Computed values

According to r2SCAN+rVV10//rev-vdW-DF2, adsorbed SiOH on Si-terminated tetragonal MoSi<sub>2</sub>(112) (remark: the same calculation in rev-vdW-DF2 missed its lab check; the surface itself rearranges) has a ΔE<sub>form</sub> with H<sub>2</sub>O, SiH<sub>4</sub> and H<sub>2</sub> gases as the energy reference of -1.05 eV.
According to RPBE on rescaled rev-vdW-DF2 geometries, Si-terminated TaSi<sub>2</sub>(10-12) with one Si atom in the surface plane replaced by C (remark: the same calculation in rev-vdW-DF2 missed its lab check on pure metals) has a substitutional incorporation energy (C supplied by gaseous CH<sub>4</sub> minus 2 H<sub>2</sub>, displaced Si going to crystalline Si) of 3.53 eV and a segregation energy relative to the equivalent site 4.2 Å below the surface (negative if this site is favored) of -1.04 eV.